First-principles data

Compound	Symmetry	System	Functional	Remark	Net magnetic moment [μB/atom]
AgCr4MnSe8	F-43m	-1.6% biaxial strain in the (001) plane	DFT-PBEsol	-	1.14
Al₅Cu₂NiCoRu	No. 38	-3.6% strain applied along the [001] axis	DFT-HSE06	-	0.07
Sn₃VS₃Se₅	No. 6	-	r²SCAN+rVV10	-	0.08
Au₃Cr	No. 221	+2% biaxial strain parallel to (001)	DFT-HSE06	-	1.18
FeMgLiO₃	No. 44	-0.75% strain applied along the [001] axis	DFT-PBEsol	doubtful: it relaxed to a cell whose proportions differ from the given one's by over 8%	0.00
Co₂UGe₂	No. 139	+2.4% biaxial strain parallel to (001)	PBEsol+SOC	doubtful: the cells may be in different spin or electronic states, so their differences needn't come from the stated change	0.08
HfZrV2O8	P422	-	DFT-r2SCAN	-	0.17
CsCl-type iron monoaluminide	-	+4.5% shear deformation between [001] and [110]	DFT-PBEsol	-	0.34
Mo2FeGaN	P4/mmm	-	DFT-PBEsol	-	0.28
PbCoRuO₆	No. 149	-	DFT-r2SCAN	-	0.13
TiGa₂InP₄	No. 111	-	DFT-PBEsol	-	0.10
CuMg₃O₄	No. 65	-	AM05	-	0.12
ZnNiPt₃	No. 63	alternating spin-up and spin-down (001) planes	DFT-r2SCAN	-	0.00
Np2Te5	P42/nmc	-	optB86b-vdW	doubtful: the k-mesh, or the interpolation on it, may be too coarse	0.91
Fe₃YBa₂O₈	No. 123	-0.75% biaxial strain parallel to (100)	DFT-r2SCAN	-	1.03
Ag₂Mn	No. 12	-	mBEEF	-	0.00